Sc4Pt2Ag (space group R-3m) by r²SCAN → interband ε2 at 0.5 eV 60, interband ε2 at 0.75 eV 36, interband ε2 at 1 eV 29, interband ε2 at 1.25 eV 25, interband ε2 at 1.5 eV 17, interband ε2 at 2 eV 8.5
ScCoPtIn (space group F-43m) by r²SCAN → interband ε2 at 3 eV 12, interband ε2 at 5 eV 9.1
HfPd9Cu2 (space group P4/mmm) by r²SCAN → interband ε2 at 0.5 eV 122, interband ε2 at 0.75 eV 69, interband ε2 at 1 eV 44, interband ε2 at 1.25 eV 34, interband ε2 at 1.5 eV 28, interband ε2 at 2 eV 19
cubic AlCr2W (space group Fm-3m) by r²SCAN → interband ε2 at 0.5 eV 27, interband ε2 at 0.75 eV 25, interband ε2 at 1 eV 26, interband ε2 at 1.25 eV 21, interband ε2 at 1.5 eV 20, interband ε2 at 2 eV 18
orthorhombic RuMgSc (space group Cmcm) by r²SCAN → interband ε2 at 0.5 eV 57, interband ε2 at 0.75 eV 37, interband ε2 at 1 eV 23, interband ε2 at 1.25 eV 17, interband ε2 at 1.5 eV 22, interband ε2 at 2 eV 17
cubic InMgYLa (space group F-43m) by r²SCAN → interband ε2 at 0.5 eV 8.6, interband ε2 at 0.75 eV 43, interband ε2 at 1 eV 31, interband ε2 at 1.25 eV 32, interband ε2 at 1.5 eV 27, interband ε2 at 2 eV 26
tetragonal Ga2Ta5Si (space group I4/mcm) by r²SCAN → interband ε2 at 0.5 eV 51, interband ε2 at 0.75 eV 32, interband ε2 at 1 eV 29, interband ε2 at 1.25 eV 33, interband ε2 at 1.5 eV 29, interband ε2 at 2 eV 19
tetragonal CuHf2As3 (space group P-4m2) by r²SCAN → interband ε2 at 0.5 eV 24, interband ε2 at 0.75 eV 26, interband ε2 at 1 eV 29, interband ε2 at 1.25 eV 21, interband ε2 at 1.5 eV 20, interband ε2 at 2 eV 17
hexagonal AuCu2Mg3Y3 (space group P-62m) by r²SCAN → interband ε2 at 0.5 eV 94, interband ε2 at 0.75 eV 45, interband ε2 at 1 eV 26, interband ε2 at 1.25 eV 21, interband ε2 at 1.5 eV 22, interband ε2 at 2 eV 18
tetragonal InRh3Sc2 (space group P4/mmm) by r²SCAN → interband ε2 at 3 eV 9.0, interband ε2 at 5 eV 13
tetragonal Zn3Ag2Nb (space group P4/mmm) by r²SCAN → interband ε2 at 0.5 eV 53, interband ε2 at 0.75 eV 47, interband ε2 at 1 eV 33, interband ε2 at 1.25 eV 25, interband ε2 at 1.5 eV 19, interband ε2 at 2 eV 16
CaPtGaSn (space group C2/m) by r²SCAN → interband ε2 at 0.5 eV 40, interband ε2 at 0.75 eV 41, interband ε2 at 1 eV 27, interband ε2 at 1.25 eV 23, interband ε2 at 1.5 eV 19, interband ε2 at 2 eV 16